Task: estimate the r2SCAN result for Hf₂Zn₉Zr (space group R3̄m).
Answer: mean Bader charge (Hf) 1.23 e, mean Bader charge (Zr) 1.35 e and mean Bader charge (Zn) -0.42 e

Q: What does r2SCAN give for Co₂SnY₂ (space group Cmmm)?
A: The mean Bader charge (Y) is 1.60 e, the mean Bader charge (Co) is -0.98 e and the mean Bader charge (Sn) is -1.24 e.

Task: estimate the r2SCAN result for Al₃PdPt (space group P3m1).
Answer: mean Bader charge (Pd) -2.39 e, mean Bader charge (Pt) -3.46 e and mean Bader charge (Al) 1.95 e

Q: What does r2SCAN+rVV10 give for C₄H₁₁NO₄ (space group Pca2₁)?
A: The mean Bader charge (C) is 0.62 e, the mean Bader charge (H) is 0.23 e, the mean Bader charge (O) is -0.97 e and the mean Bader charge (N) is -1.10 e.